With GGA-PBEsol, we obtain for RbAuSe in Cmcm, no. 63 (under biaxial strain of +2.4% in the (100) plane) a hole mass (harmonic mean over directions) of 0.761 m_e, an energy relative to the unstrained cell of 3.701 meV/atom and a mean in-plane stress, positive in tension of 0.715 GPa.

Calculations on BaCuGaP$_{2}$ in I$\bar{4}$m2, no. 119 (applied [100]–[001] shear of +1.12%) with PET-OMat-S (machine-learned potential) yield an energy relative to the unstrained cell of 0.175 meV/atom and a shear stress of 0.240 GPa.

With PBE+D3(BJ), we obtain for AgYNF in P3m1, no. 156 a formation energy of -1.0 eV per atom.

With MACE-MPA-0 (machine-learned potential), we obtain for MgCu$_{4}$S$_{5}$ in R3m, no. 160 a bulk modulus of 67 GPa.